Q: What does HSE give for a neutral cobalt-site vacancy in a sheet of CoFCl (36-atom cell) (remark: doubtful)?
A: The IP is 7.2 eV.

Q: What does HSE give for a 2D slab of Mn2NiO8 (space group P-3, no. 147) (3 layers)?
A: The IP is 8.9 eV.

Q: What does DFT-LDA give for the (010) surface of Pb3SnSe2Te2 (space group Cm) (11.0 Å film)?
A: The IP is 4.8 eV.

Q: What does GGA-PBEsol give for the (110) surface of Ba4SbBr5 (space group C2/m) (14.2 Å film)?
A: The IP is 3.9 eV.